Calculated properties

When the reaction Mo((CH3)3CN)2(CH3NCH2)(N(CH3)2)* → Mo((CH3)3CN)2(N(CH3)2)* + CH3NCH2* on Mo/N-terminated β-Mo2N(001) is calculated with optB88-vdW//rev-vdW-DF2 (remark: this method puts whole depositions too far uphill; the program warned about an electronic state), the reaction energy for separately adsorbed reactants and products is -0.60 eV.

We ran HSE06-D3(BJ)//r²SCAN+rVV10 on the ligand transfer F* + AlCl(CH3)2 → CH3* + AlFCl(CH3), which hands CH3 to the added Al atom (originally bonded to 5 F; already with 2 CH3 in place of as many F) on alpha-AlF3 (01-12) slab with one surplus AlF3 formula unit on the surface (simulation cell with a 1.92 nm² cross-section parallel to the surface) (remark: not checked against measurements; other bonds change too) and found that its ΔE (separated reactants → separated products) is 0.15 eV, its reaction energy from the separated reactants to the adsorbed products, before desorption is -1.69 eV and its E_des(product) is 1.84 eV.